When the (100) surface of YScO3 in Pnma is calculated with r²SCAN, the surface energy is 1.5 J/m^2.
We ran r2SCAN+rVV10 on Ga4La2Sc3 (111) in P2_1/c and found that its surface energy is 1.4 J/m^2.